DFT results

When one chlorine atom introduced into the amorphous Ta50Si20N30 structure (in one cell, at the most stable site, with nearby atoms Ta 2.48, Ta 2.48, Ta 2.55, N 2.75, N 2.78, N 2.81, Ta 2.89, Ta 3.04 Å away) is calculated with r2SCAN meta-GGA (remark: a most stable site has a host atom moved to another place, and a lower one may have been missed; a learned potential made the glass), the vibrational frequency of Cl in the fixed host (lowest of three modes) is 213 cm⁻¹, the vibrational frequency of Cl in the fixed host (middle of three modes) is 261 cm⁻¹ and the vibrational frequency of Cl in the fixed host (highest of three modes) is 346 cm⁻¹.